A Zn atom (with a share of the trapped electrons; neighbours O at 1.96, 2.03 and 2.24 Å; nearest metal Zn at 2.52 Å; 1.94 Å from the defect) at an O vacancy holding one H (charge -1; as H on metal; the missing O was bonded to 1 In and 3 Zn; nearest metals Zn at 1.7 Å, Zn at 1.9 Å, In at 2.1 Å, Zn at 2.6 Å and Zn at 2.9 Å) in amorphous ternary oxide containing indium and zinc in a mole ratio of 1 to 5 was studied in r²SCAN ΔSCF (remark: not checked against measurements; a learned potential made the glass; it may ionize in a larger cell; metals trap two of the electrons, and in HSE06 such forms are almost never as stable as charge +1; without the cell's charged background, about 0.2 eV higher per unit of positive charge), where its Zn 2p XPS binding energy shift vs. the mean over Zn atoms in the defect-free film equals -0.42 eV. Within LAK ΔSCF on r²SCAN geometries, a Zn atom (neighbours O at 1.93, 1.93 and 2.06 Å; H at 1.74 Å; nearest metal Zn at 2.76 Å; 1.74 Å from the defect) at interstitial H (charge -1; as H on metal; nearest metals Zn at 1.7 Å, Zn at 1.8 Å, Zn at 2.3 Å, Zn at 2.4 Å and Zn at 2.7 Å) in amorphous ternary oxide containing gallium and zinc in a mole ratio of 1 to 1 (remark: not checked against measurements; a learned potential made the glass; usually not the lowest form at this charge; includes a lasting rearrangement of the glass; without the cell's charged background, about 0.2 eV higher per unit of positive charge) is found to have a Zn 2p XPS binding energy shift vs. the mean over Zn atoms in the defect-free film of 0.04 eV.